DFT results

| compound | space group | system | theory | remark | result |
|---|---|---|---|---|---|
| bare Co(0001) | - | ordered monolayer of the carboxylic acid C12H24O3 (R-COOH → RCOO* + ½ H2, R = 11-hydroxyundecyl), 4.76 molecules per nm², 1 per cell | optB88-vdW on rev-vdW-DF2 geometries | not checked against measurements; noisy by about 0.05 eV | Φ_bare 5.24 eV |
| Ti-N bond-breaking reaction in wet etching of an oxidized titanium nitride surface (modeled as the cluster Ti(OH)3-NHTi(OH)3) by aqueous H3PO4 | - | 3 additional explicit waters, etchant concentration 1 mol/L, via initial coordination of the entering group to the metal | PBE0-D3(BJ)/SMD//B3LYP-D4 | this method missed its lab check; no saddle was found, so a constrained structure stands in for it; includes the metal's uptake of water; the metal may hold too few waters; forms with a further bridge, which can be much lower, were left out | ΔG(separated reactants → TS2) for Ti–N bond cleavage with transfer of hydrogen at 25 °C -21.9 kJ/mol |
| pristine monoclinic ZrO2(-111) | - | ligand transfer O* + PCl3 → O-PCl2* + Cl*, which hands Cl to a top Zr atom (originally bonded to 6 O), A = 1.33 nm² per surface cell | ωB97M-V//r²SCAN+rVV10 | not checked against measurements | pre-reaction adsorption energy, negative for a bound state -1.06 eV |
| amorphous In-Zn oxide (In:Zn = 1:5) | - | O atom (bonded to 4 Zn; 2.64 Å from the defect) at an O vacancy with one H 3.5 Å away (charge -1; as H on metal; the missing O was bonded to 1 In and 3 Zn; the metals nearest to the vacant site are In at 1.6 Å, Zn at 1.9 Å, Zn at 2.6 Å, Zn at 2.6 Å and Zn at 3.0 Å) | LAK on r²SCAN geometries | such values missed their lab check; a learned potential made the glass; metals trap two of the electrons, and in HSE06 such forms are almost never as stable as charge +1; includes a lasting rearrangement of the glass | ¹⁷O quadrupole coupling constant (C_Q) 2.06 MHz |
| reaction Cu(Me-amd)* → Cu(CH3NC(CH3)NCH2)* + H* on Al-terminated θ-CuAl2(001) precovered with 6.2 C2H5 per nm² | - | 1.46 nm² cell, Me-amd: N,N'-dimethylacetamidinate | optB88-vdW//rev-vdW-DF2 | the same calculation in rev-vdW-DF2 missed its lab check on clean surfaces' barriers; the surface itself rearranges; the layer rearranges into a higher form than its reference, and a lower one may exist; the layer has a lower arrangement that the search missed | activation energy from the adsorbed reactant 1.68 eV |
| bare β-Si3N4(0001) | - | surface Si atom (bonded to 3 N, and to F of the adsorbate; 0.4 Å below the adsorbate-free surface's top heavy atom; one of 2 alike) beside intact adsorbed SiF4, coverage 0.67 per nm² | PBEsol ΔSCF on r²SCAN+rVV10 geometries | its lab check passed, but had no case like this; the surface is metastable, as it has a lower form; partly dissociated, with a bond stretched by over 18%; at best metastable, as a reacted form is lower | Si 2p3/2 core ionization energy (relative to the vacuum level of the surface with no adsorbate, calibrated using one experimental peak) 107.58 eV; Si 2p3/2 relative binding energy (substrate line set to zero) 0.86 eV |
| amorphous SiO2 slab terminated with OH at an areal density of 4.1 nm⁻² | - | etch step (*O)SiF3 + H(g) → *OH + SiF3(g) (H• breaking the last Si-O back bond, from the O side; once the site has reacted with 2 HF), reacting Si (initial bonds F 1.56, F 1.57, F 1.57, O 1.60 Å, 1.60 Å bond broken), 1.45 nm² cell area | HSE06-D3(BJ)//r²SCAN+rVV10 | one patch of a glass that a learned potential made; one site of one small amorphous model; the surface is metastable, as it has a lower form | calculated initial thin-slab band gap including surface states 7.53 eV; highest occupied level of the slab relative to the vacuum level before reaction -9.13 eV; energy of the lowest unoccupied state of the initial slab, referenced to vacuum -1.60 eV; calculated Eg (thin slab with surface states, after the step, any gaseous product desorbed) 7.56 eV; slab HOMO energy vs. vacuum after reaction, with any gas-phase product removed -8.95 eV; lowest unoccupied energy level of the slab relative to vacuum after the reaction step and removal of any gaseous product -1.39 eV |
| α-quartz GeO2 | P3121 | Al on Ge's site next to P on Ge's site, charge +1, spin 1/2, about C1 symmetry, nucleus: Ge with 4 O at 1.72 to 1.83 Å, 1.83 Å from the atom with the most spin | DFT-HSE06 | HSE06, which gave the structure, may spread the hole too far | ⁷³Ge NQCC (eQV_zz/h) -44.4 MHz; η 0.29; atomic spin population (Voronoi partitioning) -0.008 electrons; l = 0 projected spin population in the atom's PAW sphere -0.004 electrons; p-orbital spin population in the atom's PAW sphere -0.012 electrons; d contribution to the site's PAW-sphere spin magnetisation 0.003 electrons |
| Ge(100)-(2×1), with one I on each dimer atom | - | etch step (*Ge)2(*GeI)GeI + Br(g) → (*Ge)2GeIBr + *GeI• (Br• breaking the Ge-Ge dimer bond), 1.28 nm² cell | r²SCAN+rVV10 | not checked against measurements; a ligand bridges two atoms, which the equation doesn't show; its electronic state is in doubt; without the halogen atom's spin-orbit coupling | energy change from the separated reactants to the product -0.52 eV |
| Zn7MgSe8 | No. 216 | Bi_Zn, atomically ordered alloy, substitution at the 4b Wyckoff site, 4 neighbouring Se atoms, average site–Se distance 2.47 Å | DFT-HSE06 | - | d_min(Bi–Se), q = +1 2.77 Å; Δr(Bi) from the lattice site, q = +1 0.06 Å; d_min(Bi–Se), q = 0 2.78 Å; Δr(Bi) from the lattice site, q = 0 0.74 Å |
| cation-codoped polar orthorhombic Hf0.5Zr0.5O2 containing Ge (3.12% of cation sites) and Ce (3.12% of cation sites) | - | unstressed, one Hf15Zr15GeCeO64 special quasi-random structure, single-domain, long axis labelled 1, positive 3 along the polarization relative to the fluorite parent phase | DFT-PBEsol | not checked against measurements | piezoelectric charge coefficient (d33) -2.4 pm/V; piezoelectric charge coefficient (d31) -3.1 pm/V; piezoelectric charge coefficient (d32) -2.3 pm/V; piezoelectric charge coefficient (d15) -3.1 pm/V; piezoelectric charge coefficient (d24) 9.5 pm/V; thin-film piezoelectric coefficient d33,f along c, substrate-clamped -4.13 pm/V |
| wurtzite ZnO co-doped with Li (25% of cation sites) and Al (25% of cation sites) | - | σ = 0, Zn24Li12Al12O48 SQS (one configuration), homogeneous P reversal, wurtzite → h-BN-like → inverted wurtzite | DFT (LDA) | not checked against measurements | ferroelectric switching energy barrier 51.4 meV per formula unit; energy of the polarization-reversed state with respect to the starting state, for a fixed dopant arrangement 3.5 meV per formula unit; Ps = ΔP/2 along the c axis 88.3 μC/cm² |
| Sc-substituted m-phase HfO2 (P21/c) with a Sc cation fraction of 12.5% and a compensating O-vacancy fraction of 3.12% | - | polar-phase (001) in-plane lattice, ε∥ = 0%, this phase in its lowest-energy epitaxial orientation, single quasirandom Hf28Sc4O62 supercell | r²SCAN+rVV10 | - | ρ 9.408 g/cm3; effective polar phonon frequency 351 cm^-1 |
| gas-phase conversion of Sn(CH3)4 to Sn(CH3)3Br via protonolysis by HBr with release of CH4 | - | - | r²SCAN-D4//ωB97X-D3(BJ) | - | ΔrH(298 K) -147.8 kJ/mol |
| interstitial H near the interface of amorphous Y2O3 on amorphous SiO2 | - | 2.0 Å into the amorphous SiO2 from interface 1, bonded to 1 O at charge +1, bonded to 1 Si at charge -1 | TASK | one site in one model; shallow levels aren't counted; includes a wider rearrangement of the stack | preferred charge state for a Fermi level at the valence band top of amorphous Y2O3 1 e; charge state of lowest formation energy at the conduction band minimum of amorphous Y2O3 -1 e |
| a shorted capacitor of wurtzite Al0.67Sc0.33N (0001) between Pt(111) electrodes | - | 8 cation planes thick, ordered alloy with zigzag chains of the rarer cation, fcc Pt strained to fit the film, abrupt single-domain model, with W in place of the metal of the electrode's first plane at its top interface, polarized away from the top interface | PBEsol on r²SCAN+rVV10 geometries | not checked against measurements | out-of-plane internal field E_int in the film (positive if parallel to the polarization) 8.3 MV/cm |
| Ga-site-doped GaN (P63mc, [Sc]/([Sc]+[Ga]) = 6.25%, N_Sc = 2.7×10²¹ cm⁻³) | - | periodically doped with neutral impurities, r2SCAN cell parameters from before doping, excluding SOC | HSE06 on r²SCAN geometries | not checked against measurements | doped-to-undoped conduction band velocity ratio at the filling level for one electron per dopant, corrected for supercell band folding 0.97; spectral weight retained by the unfolded CB at the energy that one electron per dopant would fill it to 90 %; Sc contribution to the conduction band at the energy reached by filling it with one electron per dopant 3.6 %; projected weight of the undoped conduction band on the atom to be replaced, at the level one electron per dopant would reach 2.1 % |
| amorphous indium-zinc oxide (2:1 In:Zn) | - | In atom (bonded to 5 O; 3.14 Å from the defect) at an O vacancy (charge +2; the missing O was bonded to 2 In and 1 Zn; nearest metals In at 2.4 Å, Zn at 2.6 Å, In at 2.8 Å, In at 3.0 Å and In at 3.1 Å) | DFT-r2SCAN | such values missed their lab check, which had only other elements; a learned potential made the glass | ¹¹⁵In NMR quadrupolar coupling parameter C_Q 258 MHz; quadrupole asymmetry parameter η 0.37 |
| MgO | Fm-3m | Ga on Mg's site next to interstitial H, charge +1, spin 1/2, about C4v symmetry, nucleus: O with 1 Ga at 1.85 Å and 5 Mg at 2.11 to 2.17 Å, 3.55 Å from the atom with the most spin | DFT-HSE06 | this charge is never the stable one | p-orbital spin population in the atom's PAW sphere 0.004 electrons |
| SiI3OC(CH3)(CHC(CH3)(O))* → SiI2OC(CH3)(CHC(CH3)(O))* + I* on Ni/Si-terminated NiSi(010) (axes b < a < c) | - | - | harmonic transition-state theory on RPBE//rev-vdW-DF2 | the barrier may be too low, as DFT didn't follow the whole path; it probably has a faster way to split; may include a sideways shift of the top layer, which this method favours | log10 of the reaction probability per gas-surface collision at 300 °C -7.8 |
| purple plague (AuAl2) | No. 225 | tantalum diffusing by the vacancy mechanism, Al-site substitutional–vacancy pair, vacancy also on the Al site | optB86b-vdW on r²SCAN geometries | not checked against measurements | binding energy of the solute–vacancy pair (positive values mean binding) 0.38 eV |
| BN | F-43m | C on N's site next to S on N's site, charge +1, spin 1/2, about Cs symmetry, nucleus: N with 4 B at 1.53 to 1.59 Å, 2.57 Å from the atom with the most spin, mean of 2 alike | r²SCAN on HSE06 geometries | - | atomic spin population (Voronoi partitioning) 0.027 electrons |
| amorphous In-Ga-Zn-O (In:Ga:Zn = 2:1:2) | - | In atom (bonded to 5 O; 2.79 Å from the defect) at interstitial H (charge -1; as a hydroxyl; nearest metals Zn at 2.5 Å, In at 2.7 Å, In at 2.8 Å, In at 3.0 Å and Zn at 3.1 Å) | DFT-r2SCAN | such values missed their lab check, which had only other elements; a learned potential made the glass; metals trap two of the electrons, and in HSE06 such forms are almost never as stable as charge +1; includes a lasting rearrangement of the glass | ¹¹⁵In NMR quadrupolar coupling parameter C_Q 287 MHz; quadrupole asymmetry parameter η 0.43 |
| amorphous In-Ga-Zn-O (In:Ga:Zn = 3:1:2) | - | O atom (bonded to 3 In and 1 Zn; 2.50 Å from the defect) at an O vacancy holding two H (charge +2; as one H on metal and a hydroxyl; the missing O was bonded to 1 In and 2 Zn; nearest metals Zn at 1.9 Å, Zn at 2.0 Å, In at 2.1 Å, In at 3.3 Å and Ga at 3.4 Å) | DFT-r2SCAN | not checked against measurements; a learned potential made the glass; without the cell's charged background, about 0.2 eV higher per unit of positive charge; with the core hole its sign may differ | initial-state contribution to the O 1s binding energy shift from the average over O atoms in the defect-free film -0.06 eV; initial-state chemical shift of the O 1s XPS binding energy from the same atom's defect-free value 0.10 eV |